Calculated properties

At the LAK on r2SCAN geometries level, an O atom (bonded to 3 Ga; 3.63 Å from the defect) at interstitial H (charge +1; as a hydroxyl; nearest metals Ga at 2.5 Å, Ga at 2.5 Å, Ga at 2.8 Å, Ga at 2.9 Å and Ga at 3.2 Å) in amorphous Ga2O3 (remark: such values missed their lab check; a learned potential made the glass; includes a lasting rearrangement of the glass) shows a ¹⁷O NMR quadrupolar coupling parameter C_Q of 4.34 MHz.
According to r²SCAN, Mg at the Cu(111)/B1-TaN(111) CSL interface (Ta termination) (solute replacing the most open Cu atom, one per 0.72 nm², 13:9 surface-cell coincidence, 13.9° rotation, strain on TaN -2.3% and -2.3%) (remark: not checked against measurements; an idealized interface, with no sites tried inside the TaN; the partner has distorted) has a segregation energy ΔE_seg from a bulk Cu substitutional site (negative if bound) of 0.07 eV.
At the r2SCAN+rVV10 level, the reaction Ge-S + NH3 → Ge-NH2 + H-S of one molecule with one Ge-S bond in non-crystalline GeS2 (single representative site in the absence of the molecule, bond length 2.22 Å, bond angle 100° at S, nearest neighbors 4 S for the attacked Ge and 2 Ge for the leaving S) (remark: a learned potential made the glass) shows a Bader charge on the attacked Ge atom of 1.38 e and a Bader charge of the leaving sulfur of -0.67 e.
According to r²SCAN, a Zn atom (bonded to 4 O at 1.95 to 1.97 Å) in In-Zn-O in the amorphous phase (In:Zn at. ratio 1:3) (quenched, defect-free, sample ID 6) (remark: such values missed their lab check; a learned potential made the glass) has a QCC C_Q for Zn-67 of 10.4 MHz and a quadrupolar asymmetry parameter ηQ of 0.83.
According to DD-PBE0 on r2SCAN geometries, interstitial W in amorphous SiO2 (net charge 0, mean of per-cell minimum-energy sites) (remark: not checked against measurements; a learned potential made the glass; this method may prefer other sites) has a solution energy relative to an isolated W atom of -1.24 eV.
According to RPBE//r2SCAN+rVV10, the reaction Sc(OCH3)* + CH3OH(g) → Sc(OCH3)2* + H* (on O) at a top Sc atom (originally bonded to 5 O) on bare bixbyite Sc2O3(111) surface (A = 1.67 nm² per surface cell) (remark: not checked against measurements; a state may be metastable) has a reaction energy ΔE for taking up the ligand of -0.60 eV.
According to r²SCAN, an O atom (bonded to 2 Ga and 1 Zn; to 2 Ga and 2 Zn without the defect; 2.41 Å from the defect) at an O vacancy holding one H (charge -1; as H on metal; the missing O was bonded to 1 Ga and 3 Zn; nearest metals Zn at 1.9 Å, Zn at 2.0 Å, Ga at 2.1 Å, Zn at 2.7 Å and Ga at 2.8 Å) in non-crystalline In–Ga–Zn oxide with [In]:[Ga]:[Zn] = 1:3:6 (remark: such values missed their lab check; a learned potential made the glass; metals trap two of the electrons, and in HSE06 such forms are almost never as stable as charge +1) has a ¹⁷O NMR quadrupolar coupling parameter C_Q of -3.58 MHz and a quadrupolar asymmetry parameter ηQ of 0.86.
According to LAK on r2SCAN geometries, a metal with a share of the trapped electrons at an O vacancy (charge 0) in amorphous In-Ga oxide (In:Ga = 3:1) (remark: such values missed their lab check, which had only other elements; a learned potential made the glass; most sites may ionize in a larger cell; some sites aren't minima in HSE06; some sites include a lasting rearrangement of the glass) has an average magnitude of C_Q = e²qQ/h for ¹¹⁵In over the 14 sites with In–O coordination number 5 of 200 MHz.
At the HSE06 level, the point defect Pd(Ca) in alpha-CaF2 (remark: this charge state isn't settled) shows a nearest-neighbour Pd–F distance, charge state -1 of 2.31 angstrom, a magnitude of the Pd displacement from its lattice site for defect charge -1 of 0.00 angstrom, a nearest-neighbour Pd–F distance, charge state -2 of 2.49 angstrom, a magnitude of the Pd displacement from its lattice site for defect charge -2 of 0.76 angstrom, a nearest-neighbour Pd–F distance, charge state -3 of 2.56 angstrom and a magnitude of the Pd displacement from its lattice site for defect charge -3 of 1.18 angstrom.
At the rev-vdW-DF2 level, the band of the bend of OH bonded to Si (mixed with the Si-O stretch of OH bonded to Si; motion of the slab's own bonds; 3 modes per cell) at the reacting site before the step O-HfBr3* + H2O → O-HfBr2(OH)* + HBr (earlier: HfBr4 binds at O-H and loses Br as HBr) on α-cristobalite SiO2(101) with 4.9 single silanols per nm² (1.6 nm² cell) (remark: not checked against measurements; less sure, as it couples to atoms that were held) shows an absolute IR intensity A per cell (E-field perpendicular to the surface) of 180 km/mol.
According to rev-vdW-DF2, a single I dopant replacing a host atom 4.4 Å under the Ru(10-11) surface has a height of I relative to the top atomic plane of the clean surface of -4.34 angstrom, an I displacement from the ideal lattice site of 0.04 angstrom, a closest iodine–ruthenium contact distance of 2.70 angstrom, a Bader charge on I of 0.14 e and a largest atomic displacement in the host lattice of 0.16 angstrom.
According to r²SCAN, cubic ZnS (F-43m) with Cl/(Cl+S) = 1.56% (4.0×10²⁰ cm⁻³) (without spin-orbit coupling, periodic arrangement of neutral dopant atoms, undoped bulk r2SCAN cell dimensions) (remark: not checked against measurements) has a penetration of the Fermi level into the rigid conduction band of the undoped host filled with as many electrons of 0.732 eV and a Fermi-level DOS of the undoped crystal in the rigid-band approximation (RBA) at the same electron density n of 1.1e+21 per eV per cm³.
According to G0W0@r2SCAN + r2SCAN relaxation energies, Bi on Si's site in HfSiO4 in I41/amd (remark: spin-orbit coupling matters here, and is left out; may be too deep; a charge may not be stable; the host's gap may be too narrow; not converged with the cell's size; not checked against measurements) has a (2-/1-) charge transition level above the VBM of 6.97 eV and a (3-/2-) charge transition level above the VBM of 6.72 eV.
According to HSE06, vanadium at the silicon position in sinoite (Si2N2O) (charge -1, spin 1, about C1 symmetry, nucleus: V with 1 O at 1.81 Å and 3 N at 1.92 to 1.95 Å, part of the defect and with the most spin) (remark: transition-metal guests' couplings missed their lab check; the orbital term is left out, and may be large) has a smallest-magnitude principal value of the ⁵¹V hyperfine tensor of -54.2 MHz, a second-strongest principal component of the vanadium-51 hyperfine coupling of -85.3 MHz, a largest-magnitude principal value of the ⁵¹V hyperfine tensor of -155 MHz and a ⁵¹V isotropic HFCC (core polarisation only) of -228 MHz.
According to RPBE on r2SCAN geometries, tungsten diffusing by the vacancy mechanism in V2AlC in P63/mmc, #194 (occupying the Al lattice site, associated with a missing Al atom) (remark: the same calculation in r2SCAN missed its lab check; diffusion in real samples may be far faster) has a Q with thermal equilibrium vacancies (relative to bulk Al) of 4.02 eV.
At the HISS level, Mn on Zr's site in monoclinic ZrO2 in P21/c (net spin 4 μB at charge -1 and 5 μB at charge -2) (remark: the host also self-traps holes; such values missed their lab check) shows an Eem for hole capture at q = -2 (vertical, if radiative) of 1.51 eV and a vertical photoionisation energy for hole release from charge state -1 of 4.89 eV.
At the ωB97M-V/SMD//B3LYP-D4 level, the first transition state in the aqueous cleavage of the Si-H bond of Si(SiH3)(SnH3)(OH)-H (a cluster model of SiGeSn) by HF2⁻ (3 further explicit waters, etchant at 1 mol/L, associative path; at this point: Si-F forms) shows a Si–H(leaving group) Wiberg bond index of 0.88, a central Si atomic charge (IAO) of 0.73 e, a net atomic charge of the leaving H from IAO population analysis of -0.18 e and a Wiberg index for the partially formed Si-F bond of 0.20.
According to PBEsol, Mg at the coincidence interface of Mo(110) with N-terminated TiN(111) (one solute atom per 0.98 nm², matched at 14:13 surface cells, rotated by 0.8°, TiN strained by 0.2% and -2.7%) (remark: not checked against measurements; an idealized interface, with no sites tried inside the TiN) has a solute segregation energy to the lowest-energy site from a substitutional site in bulk Mo (negative if bound) of -0.83 eV.
At the binary-encounter-Bethe (BEB) theory on G0W0 levels//ωB97X-D3(BJ) level, gaseous SnBr2 (name: tin dibromide) (remark: not checked against measurements) shows a total electron-impact ionization cross section Q_ion(70 eV) of 13.1 Å², a total electron-impact ionization cross section Q_ion(100 eV) of 12.0 Å², a total electron-impact ionization cross section Q_ion(200 eV) of 8.67 Å², a total electron-impact ionization cross section Q_ion(500 eV) of 4.74 Å² and a total electron-impact ionization cross section Q_ion(1000 eV) of 2.79 Å².
At the r2SCAN on r2SCAN+rVV10 geometries level, a free-standing (111) film of 6 cation layers cut from polar orthorhombic (Pca21) Hf0.5Zr0.5O2 (polar axis c, Hf and Zr in alternate planes, with 1 × (OH⁻ added on the positive face and H⁺ added on the negative face), doped with 1 Si for Hf per 45 Å² cell, dopants in the middle layers) (remark: not checked against measurements; sensitive to the arrangement of H; its sign can depend on which middle layer the dopants took) shows a Δ[E_vac(+P face) − E_vac(−P face)] on doping of 0.33 eV.
At the r²SCAN level, a Ga atom (bonded to 4 O; 3.04 Å from the defect) at an O vacancy (charge 0; the missing O was bonded to 2 In and 2 Zn; nearest metals In at 1.5 Å, Zn at 1.8 Å, Zn at 2.2 Å, Ga at 3.0 Å and In at 3.1 Å) in non-crystalline In–Ga–Zn oxide with [In]:[Ga]:[Zn] = 1:1:4 (remark: such values missed their lab check; a learned potential made the glass) shows a NQCC C_Q for Ga-71 of 15.5 MHz and a quadrupolar asymmetry parameter ηQ of 0.08.
According to transition-state theory with Eckart tunneling on r2SCAN-D4//ωB97X-D3(BJ), the ligand redistribution YCl3(g) + SiH2Cl2(g) → YHCl2(g) + SiHCl3(g) (remark: not checked against measurements; in ωB97M-V at 300 °C it's limited by the products' separation, so only an upper bound) has a base-10 logarithm of the limiting high-pressure rate constant k∞ in cm³ molecule⁻¹ s⁻¹ at 100 °C of -28.8, a base-10 logarithm of the limiting high-pressure rate constant k∞ in cm³ molecule⁻¹ s⁻¹ at 200 °C of -24.5, a base-10 logarithm of the limiting high-pressure rate constant k∞ in cm³ molecule⁻¹ s⁻¹ at 300 °C of -21.7 and a base-10 logarithm of the limiting high-pressure rate constant k∞ in cm³ molecule⁻¹ s⁻¹ at 400 °C of -19.7.
At the HSE06 (partly with r2SCAN force constants) + T-matrix and Boltzmann transport level, the point defect N(i) in zincblende BP (charge state -1, free-carrier scattering neglected, defect concentration 1 × 10²⁰ cm⁻³, T = 300 K, RTA) (remark: the same calculation in r2SCAN missed its lab check on dopants that give free carriers; may not be converged in the phonon mesh; from a small supercell, whose images affect the defect strongly; rough, as an atom is too loosely held to be harmonic) shows a 50% accumulation frequency of the lattice thermal conductivity of 4.1 THz and a cutoff phonon mean free path for 50% accumulation of κ_lat of 760 nm.
At the HSE06 level, the point defect Cr(i) in ordered GeSe0.25S0.75 in P-1, #2 (ordered alloy) (remark: a lower state may be missing; a less sure level; less sure for a partly filled d or f shell; this method missed its lab check) shows a (1+/2+) charge transition level above the VBM of 0.59 eV, a (1+/2+) charge transition level below the CBM of 1.04 eV, a (0/1+) charge transition level above the VBM of 1.21 eV and a (0/1+) charge transition level below the CBM of 0.43 eV.